Computed values

When SnPtSSe3 (Pm, monoclinic) is calculated with rev-vdW-DF2, the average spacing between adjacent layers is 5.538 Å.

When WMoS3Se (Cm, monoclinic) is calculated with r2SCAN+D3(BJ), the average spacing between adjacent layers is 6.271 Å.